r2SCAN with HSE06 band edges gives K on Ba's site in Ba2Sn3O8 (C2/m) a transition level above valence band (0/-1) of 1.16 eV and a transition level below conduction band (0/-1) of 2.70 eV.
HSE gives a gallium self-interstitial in triclinic Al3GaO6 (P-1, triclinic) a transition level above valence band (+3/+1) of 3.67 eV and a transition level below conduction band (+3/+1) of 2.13 eV.